Task: estimate the HISS result for the (001) facet of spodumene (LiAlSi2O6) (d_slab = 7.4 Å).
Answer: calculated smallest direct gap 5.907 eV